First-principles data

According to r²SCAN, the (010) surface of Ga6P2As3Sb in Cm (17.9 Å film) has a surface energy of 0.65 J/m².
According to PET-OMAD-S (machine-learned potential), the TiAgCuAl(110) surface in P4mm (4.0 Å thick film) has a surface energy of 1.65 J/m².
According to r²SCAN, the HfZrTi<sub>2</sub>As<sub>2</sub>(100) surface in I4mm (5.6 Å thick film) has a surface energy of 2.00 J/m².
At the TM level, the WRu<sub>5</sub>(10-10) surface in P-62m (4.1 Å thick film) (remark: doubtful: it includes the strain energy of another functional's geometry) shows a surface energy of 3.76 J/m².
According to HSE12s, the YbPdPb(10-10) surface in P-62m (20.3 Å thick film) (remark: doubtful: it includes the strain energy of another functional's geometry) has a surface energy of 0.82 J/m².
At the HSE06 level, the Mn<sub>3</sub>Fe(0001) surface in P6<sub>3</sub>/mmc (11.7 Å thick film) (remark: doubtful: it includes the strain energy of another functional's geometry) shows a surface energy of 2.53 J/m².
According to PET-OMat-S (machine-learned potential), the (100) surface of Pt4Ni3Ga in I4/mmm (3.8 Å film) has a surface energy of 1.86 J/m².
At the CHGNet 0.3.0 (machine-learned potential) level, the Na<sub>2</sub>Li<sub>2</sub>NpO<sub>5</sub>(010) surface in Cm (6.7 Å thick film) shows a surface energy of 0.32 J/m².
At the HSE06 level, the (001) surface of NaO2Cl in C2/c (11.4 Å film) shows a surface energy of 0.15 J/m².
At the HSE06 level, the Zr<sub>3</sub>Au<sub>2</sub>Zn<sub>4</sub>(001) surface in C2/m (7.0 Å thick film) (remark: doubtful: it includes the strain energy of another functional's geometry) shows a surface energy of 1.41 J/m².
According to vdW-DF3-opt1, the Ti<sub>2</sub>RhSi<sub>2</sub>(100) surface in P4/mbm (6.1 Å thick film) (remark: doubtful: it includes the strain energy of another functional's geometry) has a surface energy of 2.49 J/m².
According to r²SCAN, the HNiOCl(010) surface in R3m (8.1 Å thick film) has a surface energy of 0.44 J/m².
At the EAM (force field) level, the Ti<sub>2</sub>CoPd(110) surface in P4/mmm (7.9 Å thick film) shows a surface energy of 1.59 J/m².
At the BLYP level, the MnRh<sub>2</sub>Al<sub>3</sub>(101) surface in P4/mmm (11.2 Å thick film) (remark: doubtful: it includes the strain energy of another functional's geometry) shows a surface energy of 1.69 J/m².
According to PBEsol, the Fe<sub>3</sub>Co<sub>2</sub>Pt(10-10) surface in P-3m1 (14.0 Å thick film) (remark: doubtful: the cells may differ in a second way, such as a distortion that only some of them made, so their differences needn't come from the stated change) has a surface energy of 2.29 J/m².
According to N12, the Ba<sub>3</sub>LaO<sub>4</sub>(100) surface in I4/mmm (13.4 Å thick film) (remark: doubtful: it includes the strain energy of another functional's geometry) has a surface energy of 0.30 J/m².